Calculated properties

When gaseous WF3Cl3 (name: trichlorotrifluorotungsten) is calculated with binary-encounter-Bethe (BEB) theory on G0W0 levels//ωB97X-D3(BJ) (remark: not checked against measurements), the ionization rate constant Kiz for Maxwellian electrons at Te = 2 eV is 1.7e-16 m³/s, the ionization rate constant Kiz for Maxwellian electrons at Te = 3 eV is 1.9e-15 m³/s, the ionization rate constant Kiz for Maxwellian electrons at Te = 5 eV is 1.6e-14 m³/s and the ionization rate constant Kiz for Maxwellian electrons at Te = 10 eV is 9.9e-14 m³/s.
When gaseous TiOBr (name: bromooxotitanium) is calculated with binary-encounter-Bethe (BEB) theory on G0W0 levels//ωB97X-D3(BJ) (remark: not checked against measurements), the ionization rate constant Kiz for Maxwellian electrons at Te = 2 eV is 3.9e-16 m³/s, the ionization rate constant Kiz for Maxwellian electrons at Te = 3 eV is 3e-15 m³/s, the ionization rate constant Kiz for Maxwellian electrons at Te = 5 eV is 1.7e-14 m³/s and the ionization rate constant Kiz for Maxwellian electrons at Te = 10 eV is 8e-14 m³/s.